Computed values

formula; space group; functional; remark; formation energy from the elements [eV per atom]
TiMoN2; P-3m1; DFT (PBE); doubtful: it includes the strain energy of another functional's geometry; -1.2